At the binary-encounter-Bethe (BEB) theory on G0W0 levels//ωB97X-D3(BJ) level, gaseous GeH2(NHMe2) (name: (dimethylamine)dihydridogermanium) (remark: not checked against measurements) shows a position of the maximum in the electron ionisation cross-section of 63 eV.
According to binary-encounter-Bethe (BEB) theory on G0W0 levels//ωB97X-D3(BJ), gaseous InH2(NH2) (name: amidodihydridoindium) (remark: not checked against measurements) has a position of the maximum in the electron ionisation cross-section of 75 eV.
According to binary-encounter-Bethe (BEB) theory on G0W0 levels//ωB97X-D3(BJ), gaseous SOBr2 (name: thionyl bromide) (remark: not checked against measurements) has a position of the maximum in the electron ionisation cross-section of 69 eV.
According to binary-encounter-Bethe (BEB) theory on G0W0 levels//ωB97X-D3(BJ), gaseous GaMeI2 (name: diiodo(methyl)gallium) (remark: not checked against measurements) has a position of the maximum in the electron ionisation cross-section of 59 eV.
At the binary-encounter-Bethe (BEB) theory on G0W0 levels//ωB97X-D3(BJ) level, gaseous GaH3(NCMe) (name: (acetonitrile)trihydridogallium) (remark: not checked against measurements) shows a position of the maximum in the electron ionisation cross-section of 75 eV.
At the binary-encounter-Bethe (BEB) theory on G0W0 levels//ωB97X-D3(BJ) level, gaseous AlH2(iPr) (name: dihydrido(isopropyl)aluminium) (remark: not checked against measurements) shows a position of the maximum in the electron ionisation cross-section of 66 eV.
At the binary-encounter-Bethe (BEB) theory on G0W0 levels//ωB97X-D3(BJ) level, gaseous SnH3(OiPr) (name: trihydrido(isopropoxo)tin) (remark: not checked against measurements) shows a position of the maximum in the electron ionisation cross-section of 71 eV.
At the binary-encounter-Bethe (BEB) theory on G0W0 levels//ωB97X-D3(BJ) level, gaseous ZnMe(OEt) (name: ethoxo(methyl)zinc) (remark: not checked against measurements) shows a position of the maximum in the electron ionisation cross-section of 84 eV.